Calculated properties

When rhombohedral GeSi9 [R3m] is calculated with PET-OMAD-S (machine-learned potential), the shear modulus (Hill average) is 49.44 GPa, the Young's modulus (Hill average) is 124.4 GPa, the Poisson's ratio (Hill average) is 0.258, the Vickers hardness (empirical estimate) is 7.466 GPa, the longitudinal speed of sound in a polycrystal is 7.540 km/s and the transverse speed of sound in a polycrystal is 4.306 km/s. We ran DFT-PBE on orthorhombic BaSr2Zr3O9 [Cmmm] and found that its volume is 14.7 Å³/atom.